Simulation summary

According to r2SCAN, NdClF₂ (Cmcm, No. 63) has a nearest-neighbour bond length d(Nd–F) of 2.39 Å and a nearest-neighbour bond length d(Nd–Cl) of 2.87 Å.

According to r2SCAN, Hf4RuCu (P4/mmm) has a nearest-neighbour bond length d(Hf–Ru) of 2.79 Å and a nearest-neighbour bond length d(Hf–Cu) of 2.85 Å.

According to r2SCAN, yttrium fluorosulfide (YSF) (C2/m, No. 12) has a nearest-neighbour bond length d(Y–F) of 2.31 Å and a nearest-neighbour bond length d(Y–S) of 2.73 Å.

According to r2SCAN, ordered W₀.₅Mo₀.₅Pt (Pmm2, No. 25) has a Mo–Mo nearest-neighbor distance of 2.73 Å, a Pt–Pt nearest-neighbor distance of 2.73 Å and a W–W nearest-neighbor distance of 2.73 Å.

At the r2SCAN level, Sc₄In₃Sn (Pmma, No. 51) shows a nearest-neighbour bond length d(Sc–In) of 3.09 Å and a nearest-neighbour bond length d(Sc–Sn) of 3.14 Å.

According to r2SCAN+rVV10, Co₂TeSeBr₂ (Pmm2, No. 25) has a nearest-neighbour bond length d(Co–Se) of 2.39 Å, a nearest-neighbour bond length d(Co–Br) of 2.41 Å and a nearest-neighbour bond length d(Co–Te) of 2.46 Å.

According to r2SCAN, La₂PtZn₃ (Pmm2, No. 25) has a Zn–Zn nearest-neighbor distance of 2.55 Å, a nearest-neighbour bond length d(Pt–Zn) of 2.63 Å, a nearest-neighbour bond length d(La–Pt) of 3.13 Å and a nearest-neighbour bond length d(La–Zn) of 3.17 Å.

According to r2SCAN, K₂TlNpO₅ (Immm, No. 71) has a nearest-neighbour bond length d(Np–O) of 1.95 Å, a nearest-neighbour bond length d(K–O) of 2.65 Å and a nearest-neighbour bond length d(Tl–O) of 3.13 Å.

At the r2SCAN level, MnRhZnGa (F4̄3m, No. 216) shows a nearest-neighbour bond length d(Mn–Ga) of 2.61 Å, a nearest-neighbour bond length d(Mn–Zn) of 2.61 Å and a nearest-neighbour bond length d(Rh–Zn) of 2.61 Å.

According to r2SCAN, ordered Ba₀.₇₅Ca₀.₂₅F₂ (I4/mmm, No. 139) has a nearest-neighbour bond length d(Ca–F) of 2.44 Å and a nearest-neighbour bond length d(Ba–F) of 2.65 Å.

At the r2SCAN level, SrMg₃Ni (Pm3̄m, No. 221) shows a nearest-neighbour bond length d(Mg–Ni) of 2.49 Å and a nearest-neighbour bond length d(Sr–Mg) of 3.52 Å.

At the r2SCAN+rVV10 level, CaLaNi (Immm, No. 71) shows a Ni–Ni nearest-neighbor distance of 2.54 Å, a nearest-neighbour bond length d(La–Ni) of 2.84 Å and a nearest-neighbour bond length d(Ca–Ni) of 2.91 Å.